Computed values

Within HSE06 hybrid DFT, trigonal ZnMg$_5$Se$_3$Te$_3$ in P3m1 (biaxially strained by +0.75% in the (11$\bar{2}$0) plane) is found to have an effective mass of electrons of 0.19 m₀.
monoclinic C$_6$F$_6$ in P2$_1$/c was studied in DFT-LDA, where its effective mass of electrons equals 0.65 m₀.
Within DFT (PBEsol), hexagonal ZrCuLa$_3$S$_7$ in P6$_3$ (biaxially strained by +2.4% in the (10$\bar{1}$0) plane, cell otherwise fixed) is found to have an effective mass of electrons of 0.91 m₀.
Within r²SCAN+D3(BJ), orthorhombic C$_4$H$_6$N$_2$Se$_2$Ge in Pmmn (remark: doubtful) is found to have an effective mass of electrons of 1.14 m₀.
Within DFT (PBEsol), MgMoN2 in P63/mmc (-0.5% uniaxial strain along [11-20]) is found to have an effective mass of electrons of 0.61 m₀.
C7H8Cl2O4 in C2 (at 8 GPa) was studied in rev-vdW-DF2, where its effective mass of electrons equals 4.10 m₀.
tetragonal SnZnRb$_2$Te$_4$ in I$\bar{4}$2m (-1% [001] uniaxial strain) was studied in DFT-LDA, where its effective mass of electrons equals 0.32 m₀.
rhombohedral InCd$_2$SbO$_6$ in R3 was studied in PBEsol+D3(BJ), where its effective mass of electrons equals 0.14 m₀.
Within TASK, SBr3 in Cm (remark: doubtful) is found to have an effective mass of electrons of 2.30 m₀.
rhombohedral gallium(II) sulfide (GaS) in R$\bar{3}$m (biaxially strained by -2% in the (10$\bar{1}$0) plane) was studied in HSE06+D3, where its effective mass of electrons equals 0.49 m₀.
Within HSE06 hybrid DFT, orthorhombic Li$_2$Na$_2$TlRb$_3$Te$_4$ in Fmm2 is found to have an effective mass of electrons of 0.51 m₀.
Within r²SCAN+D3(BJ)-ATM, monoclinic C$_4$HN$_5$ in P2$_1$/c (+0.5% [100] uniaxial strain) is found to have an effective mass of electrons of 2.65 m₀.
Within DFT (PBEsol), NaLiSc2S4 in P3m1 is found to have an effective mass of electrons of 0.77 m₀.
orthorhombic Al$_2$PAs in Pmn2$_1$ (-1.2% [010] uniaxial strain) was studied in HSE06 hybrid DFT, where its effective mass of electrons equals 0.32 m₀.
Within r²SCAN+rVV10, CuAgSi4N6 in P-6m2 is found to have an effective mass of electrons of 0.45 m₀.
Within r²SCAN+D3(BJ), magnesium metasilicate post-perovskite in Cmcm (-1.2% [100] uniaxial strain) is found to have an effective mass of electrons of 0.40 m₀.
Within MS-PBEl, monoclinic Al$_8$C$_2$S$_7$O in Cm (biaxially strained by +1.5% in the (010) plane) is found to have an effective mass of electrons of 0.35 m₀.
Within r2SCAN meta-GGA, monoclinic H$_2$CdF$_4$ in C2/m (pressure: 2.5 GPa) is found to have an effective mass of electrons of 0.50 m₀.
Within r2SCAN meta-GGA, rhombohedral Sn$_3$Ge$_2$SiN$_8$ in R3m (+0.5% [1$\bar{1}$00] uniaxial strain) is found to have an effective mass of electrons of 0.21 m₀.
Within r2SCAN meta-GGA, tetragonal GaIn$_2$Sc$_4$N$_7$ in I4mm is found to have an effective mass of electrons of 0.30 m₀.
Within r2SCAN meta-GGA, orthorhombic AuYOSe in Cmme is found to have an effective mass of electrons of 0.75 m₀.
monoclinic Tl$_3$K$_3$H$_4$F$_2$ in C2 (in the Cs$_3$K$_3$H$_4$F$_2$ lattice) was studied in r2SCAN meta-GGA, where its effective mass of electrons equals 0.66 m₀.
Within GAM, rhombohedral La$_2$MgSiS$_6$ in R$\bar{3}$ is found to have an effective mass of electrons of 1.57 m₀.
Within r²SCAN+D3(BJ), C2H12Ga2N2 in P21/c (remark: doubtful) is found to have an effective mass of electrons of 1.13 m₀.